{"formula": "N-doped asymmetric Σ75 (3 -4 0)/(2 -11 10) grain boundary (52.2°) in CsCl-type NiAl", "case": "lowest arrangement found, 3.25 solute atoms per nm²", "xc": "r²SCAN", "remark": "not checked against measurements; may depend on the cell's size", "mean E_seg per solute atom (vs. most stable site in bulk NiAl, negative = bound) [eV]": -1.88}
{"formula": "titanium disilicide", "sg": "Fddd", "case": "Ru incorporated on the Ti sublattice, rich conditions defined by equilibrium with the elemental solids or by vacancy formation energies falling to zero, other intermetallic or compound phases disregarded", "xc": "optB86b-vdW on r²SCAN geometries", "remark": "not checked against measurements", "Ru impurity formation energy in the Ti-rich limit, referenced to bulk Ru [eV]": 0.48, "Ru impurity formation energy in the Si-rich limit, referenced to bulk Ru [eV]": -1.17}
{"formula": "wurtzite gallium mononitride", "case": "interstitial F, charge +1, atom: N with 1 F at 1.52 Å and 3 Ga at 1.96 to 2.00 Å, 1.5 Å from the defect", "xc": "HSE06 ΔSCF on r²SCAN geometries", "remark": "such values missed their lab check", "N 1s core-level shift relative to the perfect crystal [eV]": 3.03}
{"formula": "monoclinic hafnium(IV) oxide", "case": "Re incorporated on the Hf sublattice, M_tot = 0 μ_B at q = -3, M_tot = 1 μ_B at q = -4, metastable state at q = -3", "xc": "HSE", "remark": "one charge is never the lowest (negative U); a lower electronic state was found; the host also self-traps holes; such values missed their lab check", "emission bandwidth at 0 K for hole capture by a center of charge -4 [eV]": 0.49}
{"formula": "hydroxyl-terminated α-Al2O3(0001) (bridging OH, 15.3 nm⁻²)", "case": "ordered monolayer of the silanetriol C8H20O3Si (O-H* + R-Si(OH)3 → O-Si(OH)2R* + H2O, R = octyl), 3.41 molecules per square nanometre, with 2 in the computational cell", "xc": "optB88-vdW on rev-vdW-DF2 geometries", "remark": "not checked against measurements; the silanes aren't cross-linked", "energy of reaction per attached molecule starting from the unfunctionalised substrate and the gas (negative if downhill) [eV]": -1.31}
{"formula": "gas-phase reaction [InCl2(OtBu)]2 → 2 InCl2(OtBu)", "xc": "ωB97M-V//PBE0-D3(BJ)", "remark": "not checked against measurements", "dissociation enthalpy at 298 K [kJ/mol]": 264.9, "ΔG (298 K, 1 bar) [kJ/mol]": 201, "ΔG (500 K, 1 bar) [kJ/mol]": 155, "ΔG (700 K, 1 bar) [kJ/mol]": 109}
{"formula": "clean TiN(100) surface", "case": "reaction Ru(EtCp)(dmpd) → Ru(EtCp)* + dmpd* (Ru(EtCp)(dmpd) = (2,4-dimethylpentadienyl)(ethylcyclopentadienyl)ruthenium) at a full inhibitor layer of aniline (bound by aniline → C6H6N* + ½ H2; 4.5 per nm²), surface cell area 1.78 nm², p = 10 Pa", "xc": "transition-state theory on r²SCAN+rVV10", "remark": "not checked against measurements; a surface atom is drawn up, over an unknown barrier; from a constrained structure, not a true saddle; its electronic state is in doubt; with estimated vibrations", "lg(A/s⁻¹) for the forward reaction of the adsorbed reactant, T = 250 °C": 13.6, "log10(k/s⁻¹) from the adsorbed state at 250 °C": -47.5}
{"formula": "reaction SiCl* → Cl* + Si* on Ni/Si-terminated NiSi(010) (axes b < a < c)", "xc": "rev-vdW-DF2", "remark": "not checked against measurements", "reaction energy E_rxn, non-interacting separate adsorbates [eV]": 0.02}
{"formula": "pair of neutral Ti and Se atoms in vacuum", "case": "lowest-lying state found, taken as positive with the positive pole at Se", "xc": "scalar-relativistic r²SCAN", "dipole moment μ at an interatomic distance of 0.25 Å [D]": 2.44, "dipole moment μ at an interatomic distance of 0.3 Å [D]": 0.85, "dipole moment μ at an interatomic distance of 0.35 Å [D]": 0.11, "dipole moment μ at an interatomic distance of 0.4 Å [D]": -1.83, "dipole moment μ at an interatomic distance of 0.45 Å [D]": -3.67, "dipole moment μ at an interatomic distance of 0.5 Å [D]": -3.93}
{"formula": "CuInP2S6-type monolayer of CuInP2Se6 in its polar form", "case": "the polar form is taken with its dipole pointing up, doped by two symmetric gates, carriers at 300 K, atoms held fixed", "xc": "GGA-PBEsol", "remark": "not checked against measurements; rough if the carriers fill a light pocket", "height of the Fermi level above the top of the valence band at 10×10¹³ holes per square centimeter [meV]": -153, "height of the Fermi level above the top of the valence band at 3×10¹³ holes per square centimeter [meV]": -63, "height of the Fermi level above the top of the valence band at 1×10¹³ holes per square centimeter [meV]": -8, "Fermi level relative to the conduction band minimum at an electron density of 1×10¹³ cm⁻² [meV]": 146, "Fermi level relative to the conduction band minimum at an electron density of 3×10¹³ cm⁻² [meV]": 369}
{"formula": "amorphous InGaZnO4 generated with a cooling rate of 3 K/ps", "case": "O atom (bonded to 1 In, 1 Ga and 1 Zn; 3.14 Å from the defect) at an O vacancy (charge 0; the missing O was bonded to 3 In; nearest metals In at 1.9 Å, In at 2.0 Å, In at 2.1 Å, Zn at 2.9 Å and Ga at 3.4 Å)", "xc": "LAK on r²SCAN geometries", "remark": "such values missed their lab check; a learned potential made the glass", "oxygen-17 quadrupolar coupling C_Q [MHz]": 3.66}
{"formula": "wurtzite GaN with Ca on 25% of the cation sites and Ge on 25% of the cation sites", "case": "stress-free, one quasi-random Ga24Ca12Ge12N48 cell", "xc": "r²SCAN+rVV10", "remark": "this method missed its lab check", "electronic dielectric constant in the basal plane": 5.69, "ε∞,∥": 5.75}